Formula, Symmetry, System, Functional, Remark, Result, expt.
Pb3Si4C3Ge4, "R3m, #160", -, SevenNet-0 (machine-learned potential), doubtful: it includes the strain energy of another functional's geometry, formation energy 0.49 eV atom⁻¹, -
HfPtSe3Te, "P3m1, #156", -, PBE+D3(BJ), -, a-axis lattice constant 3.791 angstrom; cell parameter along the c axis 11.40 angstrom; mass density 8.635 g/cm³; mean nearest-neighbor separation 2.631 angstrom; smallest first-neighbour distance of tellurium 2.626 angstrom; first-shell Te bond distance (max.) 2.626 angstrom, -
Hg2PI, "P3m1, #156", -, rSCAN, -, electronic DOS in a window of about ±0.2 eV centered on the Fermi energy 0.056 states/eV per atom, -
TiO2(B), C2/m, "+1.5% uniaxial strain along [010], other dimensions held", GFN1-xTB (tight binding), doubtful, hole conductivity effective mass (directional harmonic mean) 4.721 mₑ, "unstrained TiO2 (anatase, I41/amd): hole mass 0.8 m_e"